Computed values

crystal  case  method  remark  ΔE_mix vs. isostructural 2D Mo₂S₃Te and 2D Mo₂Se₃Te [meV atom⁻¹]
ordered MoSeS₀.₅Te₀.₅  sheet  Stillinger-Weber (force field)  -  3.082
ordered MoSe₁.₂₅S₀.₂₅Te₀.₅  sheet  RPBE  doubtful: it includes the strain energy of another functional's geometry  1.312
ordered MoSe₀.₂₅S₁.₂₅Te₀.₅  sheet  RPBE  doubtful: it includes the strain energy of another functional's geometry  3.187